First-principles data

PBEsol gives a (010)-oriented slab of GaLi2 (roughly 9 Å in thickness, outermost Li sites occupied by Cd) a computed bandgap energy of 0.00 eV. In experiments on NbH (phase not stated), the density is 7.6 g/cm³. PBEsol gives NbH (space group I4/mmm) an a-axis length of 3.159 Å, a length of lattice vector c of 3.922 Å, a ρ_calc of 7.970 g cm⁻³, an average nearest-neighbor distance of 1.961 Å and a shortest interatomic distance d_min of 1.961 Å.